orthorhombic Sc₅Pd₄Si₆ [#71] was studied in r²SCAN, where its density of states within about 0.4 eV of the Fermi level equals 0.294 states/eV per atom.
rhombohedral BaPdGe₂ [#166] was studied in HISS, where its density of states within about 0.4 eV of the Fermi level equals 0.265 states/eV per atom.
Within GGA-PBEsol, CsCl-type CoSi [Pm-3m] is found to have a density of states within about 0.4 eV of the Fermi level of 0.687 states/eV per atom, a spin polarisation near the Fermi level of -37.22 % and a largest spin moment on one atom of 0.514 μB.
hexagonal Co₆SiGe₂ [#189] was studied in HSE, where its density of states within about 0.4 eV of the Fermi level equals 0.366 states/eV per atom, its spin polarisation near the Fermi level equals -29.33 % and its largest spin moment on one atom equals 1.932 μB.
Cd incorporated on the Zn sublattice (next to 4 Au and 4 Zn) in cubic ZrAuZn₂ [#216] (1-in-16 replacement) was studied in r²SCAN, where its density of states within about 0.4 eV of the Fermi level equals 0.325 states/eV per atom.
rhombohedral Mg₄ZrNb₃N₈ [#166] was studied in GGA-PBEsol, where its density of states within about 0.4 eV of the Fermi level equals 0.276 states/eV per atom.
Within r²SCAN, neutral antisite Si on the Fe sublattice in orthorhombic Fe₂Co₅Si [#55] (supercell of 32 atoms) is found to have a density of states within about 0.4 eV of the Fermi level of 0.589 states/eV per atom, a spin polarisation near the Fermi level of -39.26 %, a net spin moment of the cell of 48.26 μB and a largest spin moment on one atom of 3.035 μB.
Neutral antisite Pd on the Zr sublattice (12-fold site) in trigonal Zr₆PdTe₂ [#157] (supercell of 27 atoms) was studied in r2SCAN+SOC, where its density of states within about 0.4 eV of the Fermi level equals 0.661 states/eV per atom.
Within r2SCAN+SOC, a neutral vacant Al site (14-fold site) in tetragonal RhPt₄Al₅ [#83] (supercell of 30 atoms) is found to have a density of states within about 0.4 eV of the Fermi level of 0.421 states/eV per atom.
Within LDA, W incorporated on the Mo sublattice in cubic V₃Mo [#225] (1-in-8 replacement) is found to have a density of states within about 0.4 eV of the Fermi level of 1.395 states/eV per atom.
Ni incorporated on the W sublattice in ω-tungsten diboride (1-in-16 replacement) was studied in GGA-PBEsol, where its density of states within about 0.4 eV of the Fermi level equals 0.272 states/eV per atom.
Neutral interstitial B in orthorhombic Al₅Ge [#65] (supercell of 36 atoms) was studied in LDA, where its density of states within about 0.4 eV of the Fermi level equals 0.383 states/eV per atom.